Computed values

intermetallic BaSrMgPd [R3m] by vdW-DF3-opt1 → density of states within about 0.4 eV of the Fermi energy 0.776 states/eV per atom